Computed values

At the HSE06 level, a Si atom (bonded to 1 F at 1.58 Å, 2 O at 1.64 to 1.65 Å and 1 N at 1.75 Å; bonded to the added F; 2.4 Å into the amorphous Si4O5N2 from the interface) at an O vacancy with added F (charge 0; spin moment 1 μB; 2.1 Å into the amorphous Si4O5N2 from the interface) in a stack of Si$_{4}$O$_{5}$N$_{2}$-covered Si(001) (remark: one small model of the interface) shows a silicon partial atomic charge (IAO scheme, ground state) of 1.81 e.